Computed values

PtAuAg$_{2}$(11$\bar{2}$0) [P$\bar{6}$m2], 8.4 Å thick by MS-PBEl (remark: doubtful: it includes the strain energy of another functional's geometry) -> γ$_{surf}$ 1.2 J m-2
ScNb$_{2}$O$_{6}$(010) [P2$_{1}$/c], 9.5 Å thick by PBEsol -> γ$_{surf}$ 1.0 J m-2